First-principles data

Within DFT-HSE06, InZn (Pmmn) is found to have a DOS within ~0.2 eV of E<sub>F</sub> of 0.297 states/eV per atom and a ⟨v<sub>F</sub>⟩ of 13.42 10⁵ m/s. Within r2SCAN+SOC, InGa<sub>4</sub>As<sub>2</sub>Sb<sub>3</sub> (R3m) (+1.5% uniaxial strain along [0001], other dimensions held) is found to have a DOS within ~0.2 eV of E<sub>F</sub> of 0.014 states/eV per atom.